Computed values

AgCu2Bi (space group Pmmn); r²SCAN; volume per atom 17.9 Å3/atom
Br6Fr2KY (space group Fm-3m); r2SCAN+SOC; volume per atom 41.1 Å3/atom
ordered HgTe0.5S0.5 (space group P-4m2); PET-OMat-S+D3(BJ) (machine-learned potential); volume per atom 30.4 Å3/atom
MoNV (space group P3m1); MACE-MPA-0 (machine-learned potential); volume per atom 11.3 Å3/atom